crystal	symmetry	system	theory	remark	result
gas-phase dissociative ionization e⁻ + GeMe3(NMe2) → GeMe2(NMe2)⁺ + CH3 + 2 e⁻	-	-	CCSD(T)//ωB97X-D3(BJ)	not checked against measurements	thermochemical onset at 0 K 9.00 eV
an O vacancy with added F near the interface of amorphous HfO2 on amorphous SiO2	-	5.5 Å into the amorphous SiO2 from interface 1	r2SCAN	one site in one model; shallow levels aren't counted	most stable defect charge state with the Fermi energy at the amorphous HfO2 valence-band edge 1 e; stable charge state at the CBM of amorphous HfO2 -1 e
surface reaction SiICH3(ads) → SiCH3(ads) + I(ads) on C49-TiSi2(021) with Si termination (lattice parameters a < c < b)	-	-	harmonic transition-state theory on rev-vdW-DF2	this method missed its lab check on barriers; only an estimate, as no saddle converged	base-10 logarithm of the forward reaction rate constant in s⁻¹ at 200 °C 11.4; base-10 logarithm of the forward reaction rate constant in s⁻¹ at 300 °C 11.6; base-10 logarithm of the forward reaction rate constant in s⁻¹ at 400 °C 11.8; lg(k_rev/s⁻¹) at 300 °C, site-normalised, unit coverages 4.6
hydroxylated hexagonal La2O3(0001) (10.0 OH nm⁻²)	-	reaction O-TaCl4* + H2O → O-TaCl3(OH)* + HCl (co-reactant's ligand exchange; following O-H* + TaCl5 → O-TaCl4* + HCl; the grafted Ta is bonded to two O of the surface; one surface proton has also moved), periodic surface cell, 1.20 nm²	ωB97M-V//r2SCAN+rVV10	not checked against measurements	energy of the separated products relative to the separated reactants 0.26 eV; E(separated products, best site found) − E(separated reactants) 0.16 eV; pre-desorption reaction energy, from separated reactants to adsorbed products -0.14 eV; desorption energy of the gaseous product 0.40 eV
N on Te's site beside N on Te's site in the same plane in free-standing monolayer 2H-MoTe2	-	-	HSE06	-	stable defect charge q (EF = midgap) 0.00 e; highest accessible stable charge state q 0.00 e; most negative stable charge state -1 e
reorganized amorphous InGaZnO4 surface with OH termination after HCl adsorption to a coverage of 5.2 nm⁻²	-	1.16 nm^2 surface supercell	r2SCAN+rVV10	a rebuilt layer, which a real surface needn't reach; from a provisional projection; one patch of a glass that a learned potential made	bond-averaged H-O ICOHP for added H atoms with O coordination number 1 -8.96 eV; mean ICOBI per H–O bond, added H with 1 O neighbours 0.72
TiAl	P4/mmm	randomly located carbon interstitial defects (C_i), defect-to-lattice-site ratio 5.9:100	PBEsol	-	typical dNN(C–C) 3.15 Å; typical distance d(C–Al) to the closest Al atom 2.02 Å; typical distance d(C–Ti) to the closest Ti atom 2.06 Å; typical dNN(Al–Al) 2.80 Å; typical distance d(Al–Ti) to the closest Ti atom 2.80 Å; typical dNN(Ti–Ti) 2.79 Å
pristine GaN(10-10)	-	surface Ga atom (bonded to 3 N, and to O of the adsorbate; 0.1 Å below the adsorbate-free surface's top heavy atom; one of 5 alike) beside reacted W(CO)6 (split into C6O5W (on Ga and N) and O (on Ga)), surface concentration Γ = 1.01 nm⁻²	HSE06 ΔSCF on r2SCAN+rVV10 geometries	its lab check passed, but had no case like this; other products may be lower	Ga 2p3/2 chemical shift referenced to the substrate's own Ga 2p3/2 line 0.54 eV
amorphous In-Ga-O with In:Ga = 3:1	-	In atom (with a share of the trapped electrons; neighbours O at 2.03, 2.15, 2.21, 2.34 and 2.48 Å; nearest metal In at 2.91 Å; 2.78 Å from the defect) at interstitial H (charge -1; as a hydroxyl; nearest metals In at 2.4 Å, In at 2.6 Å, In at 2.8 Å, In at 2.8 Å and In at 3.5 Å)	r2SCAN	such values missed their lab check, which had only other elements; a learned potential made the glass; it may ionize in a larger cell; metals trap two of the electrons, and in HSE06 such forms are almost never as stable as charge +1; includes a lasting rearrangement of the glass	nuclear quadrupole interaction constant C_Q(¹¹⁵In) -202 MHz; asymmetry parameter η of the electric field gradient tensor 0.17
gaseous YCl3(AsH3)	-	name: (arsine)trichloroyttrium	G0W0@ωB97X-D3(BJ)//ωB97X-D3(BJ)	not checked against measurements	binding energy of the occupied level numbered 1 from the HOMO, degenerate sets counted once 11.2 eV; binding energy of the occupied level numbered 2 from the HOMO, degenerate sets counted once 11.5 eV; binding energy of the occupied level numbered 3 from the HOMO, degenerate sets counted once 12.1 eV; binding energy of the occupied level numbered 4 from the HOMO, degenerate sets counted once 12.2 eV; binding energy of the occupied level numbered 5 from the HOMO, degenerate sets counted once 12.7 eV; binding energy of the occupied level numbered 6 from the HOMO, degenerate sets counted once 14.9 eV
non-crystalline In–Ga–Zn oxide with [In]:[Ga]:[Zn] = 10:1:1	-	O atom (of a hydroxyl; neighbours In at 2.30 Å (which has 6 O), In at 2.31 Å (6 O); H at 0.975 Å; 0.98 Å from the defect) at interstitial H (charge -1; as a hydroxyl; nearest metals In at 2.7 Å, In at 2.8 Å, Zn at 2.9 Å, In at 3.2 Å and In at 3.3 Å)	r2SCAN ΔSCF	a learned potential made the glass; it may ionize in a larger cell; metals trap two of the electrons, and in HSE06 such forms are almost never as stable as charge +1; without the cell's charged background, about 0.2 eV higher per unit of positive charge	O 1s core-level shift (CLS) from the mean O binding energy in the pristine film 0.90 eV
non-crystalline In–Ga–Zn oxide with [In]:[Ga]:[Zn] = 1:1:2	-	Zn atom (bonded to 4 O; 3.08 Å from the defect) at interstitial H (charge +1; as a hydroxyl; nearest metals Ga at 2.4 Å, Zn at 2.5 Å, Ga at 2.7 Å, Zn at 2.8 Å and In at 2.9 Å)	r2SCAN	not checked against measurements; a learned potential made the glass; without the cell's charged background, about 0.2 eV higher per unit of positive charge; with the core hole its sign may differ	initial-state Zn 1s core-level shift (CLS) from the mean Zn binding energy in the defect-free film 0.23 eV; initial-state ΔBE(Zn 1s) vs. the same atom without the defect 0.13 eV